Compound; Space group; System; Functional; Remark; Result
the reaction Co(acac)3(g) + Si2H6(g) → CoSi2(s) + 2 CH3CCH(g) + 3 CH2CO(g) + 3 CO(g) + 13/2 H2(g); -; acac: acetylacetonate; optB88-vdW//rev-vdW-DF2; this method missed its lab check, putting depositions too far uphill; "ΔE_rxn (electronic) 11.86 eV; thermodynamic driving force as ΔG of reaction at 200 °C, each gas at 1 bar 1.48 eV; thermodynamic driving force as ΔG of reaction at 300 °C, each gas at 1 bar -0.36 eV; thermodynamic driving force as ΔG of reaction at 400 °C, each gas at 1 bar -2.19 eV"
amorphous In-Ga-Zn-O (In:Ga:Zn = 4:2:3); -; "O atom (bonded to 3 In; 2.69 Å from the defect) at interstitial H (charge -1; as a hydroxyl; nearest metals In at 2.6 Å, In at 2.8 Å, Zn at 2.8 Å, In at 2.9 Å and Zn at 3.0 Å)"; r2SCAN; "such values missed their lab check; a learned potential made the glass; it may ionize in a larger cell; metals trap two of the electrons, and in HSE06 such forms are almost never as stable as charge +1"; "nuclear quadrupole coupling constant C_Q of ¹⁷O 5.15 MHz; η (EFG) 0.34"
adsorbate-free Ru(0001); -; "Cl atom (bonded to Ti, and to 2 Ru of the surface; one of 2 alike) of intact adsorbed TiCl4, coverage 0.99 × 10¹⁴ cm⁻²"; RPBE ΔSCF on r²SCAN+rVV10 geometries; its lab check passed, but had no case like this; Fermi-referenced Cl 2p3/2 XPS binding energy calibrated to a single measured peak 198.96 eV
SiHI₂(ads) → SiI₂(ads) + H(ads) on Si-terminated tetragonal WSi₂(112); -; -; r²SCAN+rVV10//rev-vdW-DF2; "the same calculation in rev-vdW-DF2 missed its lab check; no saddle, as the path falls straight to the products"; energy barrier of the proposed pathway from the adsorbed reactant 0.31 eV
gaseous TiCl(OEt); -; name: chloro(ethoxo)titanium; PBE0-D3(BJ)//ωB97X-D3(BJ); not checked against measurements; "vertical ionization energy 7.32 eV; adiabatic ionization potential 7.03 eV; vertical EA 0.66 eV; adiabatic electron affinity 0.71 eV; vertical detachment energy of the anion 0.74 eV"
alpha-quartz SiO₂; -; Ir at the Si position (IrSi), charge +2, spin 1/2, about C2 symmetry, nucleus: O with 2 Si at 1.59 to 1.64 Å, 3.47 Å from the atom with the most spin, mean of 2 alike; DD-PBE0 on HSE06 geometries; -; "a_iso(¹⁷O) -0.55 MHz; ¹⁷O dipolar hyperfine coupling T (A∥ = a_iso + 2T) -0.69 MHz; ¹⁷O quadrupole coupling constant -5.35 MHz; local spin population from Voronoi analysis 0.002 electrons"
amorphous InGaZnO4; -; "O atom (bonded to 1 In and 2 Ga; 2.81 Å from the defect) at an O vacancy holding one H (charge -1; as H on metal; the missing O was bonded to 2 In and 1 Ga; nearest metals In at 1.9 Å, In at 2.5 Å, Ga at 3.1 Å, Ga at 3.7 Å and Ga at 3.8 Å)"; LAK on r²SCAN geometries; "such values missed their lab check; a learned potential made the glass; it may ionize in a larger cell; metals trap two of the electrons, and in HSE06 such forms are almost never as stable as charge +1; the sign means little, as η is near 1"; nuclear quadrupole coupling constant C_Q of ¹⁷O 3.34 MHz
wurtzite AlN with Sr on 4.17% of the cation sites and Hf on 4.17% of the cation sites; -; stress-free, one quasi-random Al44Sr2Hf2N48 cell, single domain; PBEsol; not checked against measurements; "elastic stiffness constant C11 332 GPa; elastic stiffness constant C12 134 GPa; elastic stiffness constant C13 112 GPa; elastic stiffness constant C33 303 GPa; elastic stiffness constant C44 98 GPa"
C15 LaPt₂; Fd-3m; crystal structure from r2SCAN; HSE06 + Boltzmann transport with a constant mean free path; the same calculation in r2SCAN missed its lab check; ordinary Hall coefficient R0 in the weak-field limit at 295 K (negative for electron-like carriers) 20.6 ×10⁻¹⁰ m³/C
monoclinic HfO2; P21/c; Zr on Hf's site next to interstitial H, net spin 0 μB at charge +1 and 1 μB at charge 0; r2SCAN; "one charge is never the lowest (negative U); from an extrapolated curve; such barriers missed their lab check, and real ones can be far lower"; "classical activation energy for electron capture at charge +1, from the CC diagram 0.06 eV; Eb (Marcus), electron capture, q = +1 0.07 eV"
aqueous cleavage of the Si-N bond of Si(NH2)2(OH)-NHSiH3 (a cluster model of silicon nitride) by NH2OH (by its O); -; plus 3 explicit H2O, etchant conc. 1 M, proceeding associatively; LC-ωPBE-D3(BJ)/SMD//B3LYP-D4; this method missed its lab check; "ΔG(TS4) vs. separated reactants (Si–N cleavage, 25 °C) 40.1 kJ mol⁻¹; G(product complex) − G(separated reactants) at 25 °C -26.6 kJ mol⁻¹"
beta-Ga₂O₃; C2/m; C at the O position paired with Sn at the Ga position (CO–SnGa), charge -1, at a 4-fold site of O and a 6-fold site of Ga, C1 symmetry, local vibrational mode: the only one, mainly a stretch of Ga-C; HSE06 at r²SCAN's lattice; its lab check passed, but had no case like this; harmonic frequency 915 1/cm